At the optB88-vdW//rev-vdW-DF2 level, TaCl5/Al-terminated Al3Ta(110) with an I precoverage of 4.3 nm⁻² (periodic surface cell of 1.4 square nanometres) (remark: a rough estimate, and no saddle; the path's top lies elsewhere) shows an energy barrier for the molecule to penetrate the adlayer, relative to the gas phase of 0.12 eV.
At the rev-vdW-DF2 level, Al(CH3CH(CH2)CH3)3 adsorbed on Al-terminated θ-CuAl2(001) precovered with 7.1 Cl per nm² (periodic surface cell of 1.83 square nanometres) (remark: a rough estimate, and no saddle; the path's top lies elsewhere) shows an energy barrier for the molecule to penetrate the adlayer, relative to the gas phase of 0.62 eV.